* the reaction cyclo[CH2CH2CH2CH2CH2CH]* → cyclo[CH2CH2CH2CH2CHCH]* + H* on Mo(110): r²SCAN+rVV10//rev-vdW-DF2 (remark: the same calculation in rev-vdW-DF2 missed its lab check) transition-state energy relative to the adsorbed reactant 0.17 eV
* reaction AlH2(Cp)* → AlH(Cp)* + H* on Al-terminated RuAl(100): optB88-vdW//rev-vdW-DF2 (remark: the same calculation in rev-vdW-DF2 missed its lab check; the saddle has no imaginary mode on a rigid slab) transition-state energy relative to the adsorbed reactant 0.99 eV, ETS − E(gas-phase reactant) -1.51 eV
* loss of one H atom from adsorbed Mo(OH)Cl4 to the surface, forming MoOCl4* and H*, on Si-terminated MoSi2(112) in the tetragonal phase: r²SCAN+rVV10//rev-vdW-DF2 (remark: the same calculation in rev-vdW-DF2 missed its lab check) transition-state energy relative to the adsorbed reactant 1.47 eV
* dissociation of adsorbed CH3 into CH2* and H* on Si-terminated NbSi2(10-12): optB88-vdW//rev-vdW-DF2 (remark: the same calculation in rev-vdW-DF2 missed its lab check; the barrier may be too low, as DFT didn't follow the whole path) transition-state energy relative to the adsorbed reactant 0.94 eV
* CH3N(CH)CH3(a) → N(CH3)2(a) + CH(a), NiAl(110), Al/Ni termination: r²SCAN+rVV10//rev-vdW-DF2 (remark: the same calculation in rev-vdW-DF2 missed its lab check) transition-state energy relative to the adsorbed reactant 0.95 eV
* CH3N(CH)CH2CN(CH)CH3(a) → CH3N(CH)CCH2(a) + CH3NCH(a), CoAl(110), Al/Co termination: rev-vdW-DF2 (remark: this method missed its lab check) transition-state energy relative to the adsorbed reactant 0.48 eV
* the reaction Ta(CH3CH(CH2)CH3)Cl4* → Ta(CH3C(CH2)CH3)Cl4* + H* on Al-terminated Al3Ta(110): r²SCAN+rVV10//rev-vdW-DF2 (remark: the same calculation in rev-vdW-DF2 missed its lab check; the barrier may be too low, as DFT didn't follow the whole path) transition-state energy relative to the adsorbed reactant 0.99 eV
* dissociation of adsorbed MoF6 into MoF5* and F* on Si-terminated Mo3Si(110): rev-vdW-DF2 (remark: this method missed its lab check; the barrier may be too low, as DFT didn't follow the whole path) transition-state energy relative to the adsorbed reactant 0.56 eV, ETS − E(gas-phase reactant) -1.42 eV